First-principles data

[r2SCAN meta-GGA] FrK4F5 in C2/m: electron effective mass along b = 0.41 m_0, effective mass of electrons at an angle of 8° to [101] = 0.52 m_0, effective mass of electrons at an angle of 11° to [10−1] = 0.54 m_0
[r²SCAN+U] KCe2Cl4F3 in Cmmm: electron effective mass along b = 20 m_0, effective mass of electrons along the crystallographic a axis = 20 m_0, electron effective mass m_e* along the c direction = 39 m_0
[r²SCAN+rVV10] N2O4 in P2_1/c: electron effective mass along b = 2.5 m_0, effective mass of electrons at an angle of 13° to the crystallographic a axis = 8.9 m_0, electron m* at 13° relative to the a–b plane normal = 15 m_0
[r2SCAN meta-GGA] Ba3ZnSi2 in P2_1/c: electron effective mass m* along a direction tilted 6° from the reciprocal axis a* = 2.2 m_0, electron effective mass along b = 2.4 m_0, electron mass 6° off the c-axis = 2.7 m_0
[r²SCAN+rVV10] Rb3Ca2Br6F in I4/mmm: electron eff. mass (ab plane) = 0.39 m_0, electron effective mass m_e* along the c direction = 0.43 m_0
[r²SCAN+rVV10] Cs2P2S6 in Immm: electron effective mass m_e* along the c direction = 0.79 m_0, effective mass of electrons along the crystallographic a axis = 1.1 m_0, electron effective mass along b = 4.6 m_0
[r²SCAN+U] BaMnMo2O8 in R-3: electron eff. mass (ab plane) = 8.8 m_0, electron effective mass m_e* along the c direction = 19 m_0
[r²SCAN+U+rVV10] Co5FeO12 in C2/m: electron effective mass along b = 1.8 m_0, effective mass of electrons at an angle of 8° to the crystallographic a axis = 2.0 m_0, electron m* at 8° relative to the a–b plane normal = 9.2 m_0
[r2SCAN meta-GGA] LiScMo2O8 in P-3m1: electron eff. mass (ab plane) = 1.2 m_0
[r²SCAN+rVV10] Sn2Te3 in Pnma: effective mass of electrons along the crystallographic a axis = 0.35 m_0, electron effective mass m_e* along the c direction = 0.81 m_0, electron effective mass along b = 1.3 m_0
[r2SCAN meta-GGA] CuMg(SeO4)2 in P2_1/c: electron effective mass m_e* along the c direction = 4.2 m_0, electron effective mass along b = 10 m_0
[r²SCAN+rVV10] C8H16BaN4O9S2 in P-1: effective mass of electrons at an angle of 16° to [01−1] = 23 m_0, effective mass of electrons at an angle of 7° to [111] = 35 m_0
[r²SCAN+rVV10] CaYCuTe3 in Cmcm: effective mass of electrons along the crystallographic a axis = 0.30 m_0, electron effective mass m_e* along the c direction = 1.1 m_0, electron effective mass along b = 1.4 m_0
[r²SCAN+rVV10] PuHCl4 in P-1: conduction-band effective mass at 17° to the b direction = 15 m_0
[r2SCAN meta-GGA] RbLiSO4 in P21/c: effective mass of electrons at an angle of 20° to [10−1] = 0.56 m_0, effective mass of electrons at an angle of 21° to [101] = 0.57 m_0, electron effective mass along b = 0.62 m_0
[r²SCAN+rVV10] C12H16N2O12 in P-1: effective mass of electrons along the crystallographic a axis = 2.1 m_0, conduction-band effective mass at 2° to the b direction = 29 m_0